First-principles data

| formula | symmetry | system | experimental value | functional | result |
|---|---|---|---|---|---|
| tetragonal Ta2Mn3Fe | No. 123 | - | - | PBEsol+DMFT at 600 K with a fixed double counting, paramagnetic | calculated paramagnetic-phase band gap from dynamical mean-field theory 0.0 eV; largest equal-time local moment ⟨m_z²⟩^(1/2) from dynamical mean-field theory (DMFT) 2.51 μB; maximum persistent local moment μ_loc (one Cartesian component, paramagnetic DMFT) 2.10 μB |
| HfNi4As4 | C2/m | - | - | r²SCAN+rVV10 | mean atomic volume 14 Å³ per atom |
| hexagonal Mn3Al10 (10-12) | No. 194 | - | - | r2SCAN | workfunction 4.2 eV |
| orthorhombic BiNi2AlO6 | No. 57 | - | - | r²SCAN+U+rVV10 | formation enthalpy -1.6 eV atom⁻¹ |
| rhombohedral GeV2O7 | No. 167 | - | - | r2SCAN | formation enthalpy -2.3 eV atom⁻¹ |
| trigonal La5Th8PuAm (0001) | No. 156 | - | - | r2SCAN | surface energy σ 0.7 J/m^2 |
| Ta7Si | Pm-3 | - | - | r2SCAN | ρ_calc 15.33 g/cm3; E_hull (compound itself excluded from the hull) 86 meV/atom; cohesive energy 7.71 eV atom⁻¹; D(E_F) 0.91 per eV per atom |
| orthorhombic CaAgAs | No. 62 | - | - | r²SCAN+rVV10 | formation enthalpy -0.9 eV atom⁻¹ |
| monoclinic dititanium trioxide | No. 5 | - | - | r²SCAN+U | magnetic moment 0.0 μ_B/atom |
| LiGaO2 | I-42d | - | LiGaO2 (orthorhombic, Pna21): band gap = 5.6 eV | HSE06 | calculated E_g 5.1 eV |
| triclinic (C6H16O3N2)Cl2·H2O | No. 1 | - | - | r²SCAN+rVV10 | ρ_calc 1.49 g/cm3; E_hull (compound itself excluded from the hull) 107 meV/atom; cohesive energy 4.08 eV atom⁻¹ |
| tetragonal Cr3S4 | No. 141 | double counting: fixed, bands: pbesol, kelvin: 600 | - | PBEsol+DMFT at 600 K with a fixed double counting, paramagnetic | calculated paramagnetic-phase band gap from dynamical mean-field theory 0.0 eV; maximum persistent local moment μ_loc (one Cartesian component, paramagnetic DMFT) 3.88 μB; largest equal-time local moment ⟨m_z²⟩^(1/2) from dynamical mean-field theory (DMFT) 4.00 μB |